Computed values

* wurtzite aluminium nitride (P6<sub>3</sub>mc), substitutional Ta on the Al site, M<sub>tot</sub> = 1 μ_B at q = +1, M<sub>tot</sub> = 2 μ_B at q = 0: HSE06 (remark: such energies were too low in their lab check) E<sub>em</sub>^vert (e⁻ capture, initial q = +1) 0.80 eV, vertical photoionisation energy for electron release from charge state 0 2.34 eV, vertical optical emission energy, defect to valence band, charge 0 before capture 3.25 eV, vertical photoionization energy for hole emission from charge state +1 4.79 eV
* β-gallium sesquioxide, substitutional Se on the O site, 3-coordinate O site, mean O–Ga bond length 1.91 Å, spin-only moments 1 μB (charge +3) and 0 μB (charge +2): HSE06 (remark: one charge is never the lowest (negative U); such energies were too low in their lab check) E<sub>em</sub>^vert (e⁻ capture, initial q = +3) 2.17 eV
* alpha-Al2O3 (R-3c), Ag on Al's site, net spin 1 μB at charge +1 and 2 μB at charge 0: HISS (remark: such values missed their lab check) E<sub>em</sub>^vert (e⁻ capture, initial q = +1) 6.49 eV, vertical photoionisation energy for electron release from charge state 0 8.91 eV, vertical optical emission energy, defect to valence band, charge 0 before capture 0.54 eV, vertical photoionization energy for hole emission from charge state +1 2.95 eV
* hafnium zirconate (Pc), substitutional Ta on the Hf site, M<sub>tot</sub> = 1 μ_B at q = 0, M<sub>tot</sub> = 2 μ_B at q = -1: HSE06 (remark: the host also self-traps holes; such energies were too low in their lab check) vertical optical emission energy, defect to valence band, charge -1 before capture 4.25 eV
* monoclinic hafnium(IV) oxide, complex formed by a N interstitial defect and substitutional Ti on the Hf site, M<sub>tot</sub> = 0 μ_B at q = +1, M<sub>tot</sub> = 1 μ_B at q = 0, metastable state at q = 0: DD-r2SCAN (remark: one charge is never the lowest (negative U); such values missed their lab check) E<sub>em</sub>^vert (e⁻ capture, initial q = +1) 1.70 eV, vertical photoionisation energy for electron release from charge state 0 3.68 eV
* rhombohedral lanthanum aluminium oxide (R-3c), substitutional Cr on the Al site, M<sub>tot</sub> = 2 μ_B at q = +1, M<sub>tot</sub> = 3 μ_B at q = 0: HISS (remark: such values missed their lab check) E<sub>em</sub>^vert (e⁻ capture, initial q = +1) 3.47 eV, vertical photoionisation energy for electron release from charge state 0 5.63 eV, vertical optical emission energy, defect to valence band, charge 0 before capture 0.53 eV, vertical photoionization energy for hole emission from charge state +1 2.69 eV
* bixbyite In2O3 (Ia-3), Sn on In's site next to a vacancy of In, on the In site with 6 O neighbours at a mean 2.18 Å and the In site with 6 O neighbours at a mean 2.19 Å, net spin 2 μB at charge +2 and 1 μB at charge +1: DD-r2SCAN (remark: such values missed their lab check) E<sub>em</sub>^vert (e⁻ capture, initial q = +2) 1.19 eV, vertical photoionisation energy for electron release from charge state +1 3.41 eV
* diamond-cubic germanium (Fd-3m), complex formed by substitutional N and substitutional C, M<sub>tot</sub> = 1 μ_B at q = 0, M<sub>tot</sub> = 0 μ_B at q = -1: HSE06 (remark: such energies were too low in their lab check) E<sub>em</sub>^vert (e⁻ capture, initial q = 0) 0.32 eV, vertical photoionisation energy for electron release from charge state -1 0.56 eV, vertical optical emission energy, defect to valence band, charge -1 before capture 0.23 eV, vertical photoionization energy for hole emission from charge state 0 0.47 eV
* α-quartz silicon(IV) oxide (P3<sub>2</sub>21), complex formed by a H interstitial defect and substitutional P on the Si site, M<sub>tot</sub> = 1 μ_B at q = +1, M<sub>tot</sub> = 0 μ_B at q = 0, metastable state at q = +1: HISS (remark: one charge is never the lowest (negative U); such values missed their lab check) E<sub>em</sub>^vert (e⁻ capture, initial q = +1) 1.68 eV, vertical photoionisation energy for electron release from charge state 0 8.76 eV, vertical optical emission energy, defect to valence band, charge 0 before capture 0.21 eV, vertical photoionization energy for hole emission from charge state +1 7.29 eV
* Cu2O (Pn-3m), interstitial H, net spin 0 μB at charge +1 and 1 μB at charge 0, in a metastable form at charge +1: DD-r2SCAN (remark: such values missed their lab check) E<sub>em</sub>^vert (e⁻ capture, initial q = +1) 1.59 eV, vertical photoionisation energy for electron release from charge state 0 1.82 eV, vertical optical emission energy, defect to valence band, charge 0 before capture 0.32 eV, vertical photoionization energy for hole emission from charge state +1 0.55 eV
* wurtzite GaN (P63mc), Fe on Ga's site next to interstitial N, net spin 4 μB at charge +2 and 3 μB at charge +1: r²SCAN (remark: the spin is unsure; may be a broken-symmetry spin state; one charge would lose its carrier to a band; such energies were too low in their lab check) E<sub>em</sub>^vert (e⁻ capture, initial q = +2) 1.79 eV, vertical photoionization energy for hole emission from charge state +2 0.57 eV
* carbon (Fd-3m), substitutional Li, M<sub>tot</sub> = 2 μ_B at q = +1, M<sub>tot</sub> = 3 μ_B at q = 0: HISS (remark: the spin is unsure; such values missed their lab check) E<sub>em</sub>^vert (e⁻ capture, initial q = +1) 4.52 eV, vertical photoionisation energy for electron release from charge state 0 4.87 eV, vertical optical emission energy, defect to valence band, charge 0 before capture 1.15 eV, vertical photoionization energy for hole emission from charge state +1 1.50 eV